We ran DFT-PBEsol on the band of the rock of CH3 bonded to In (the lower in wavenumber of 2 such; 2 modes per cell) at the reacting site after the step Hf-O-H* + InMe3 → Hf-O-InMe2* + CH4 (earlier: HfCl4 binds at O-H and loses Cl as HCl, then H2O replaces the grafted group's Cl with OH, releasing HCl (three times)) on hydroxylated α-cristobalite SiO<sub>2</sub>(101) (single silanols, 4.9 OH/nm²) (1.6 nm² per periodic cell) (remark: such values missed their lab check in r2SCAN+rVV10; noisy force constants; the product may have lower forms; less sure, as it couples to atoms that were held) and found that its mean harmonic wavenumber weighted by IR intensity is 677 cm^-1.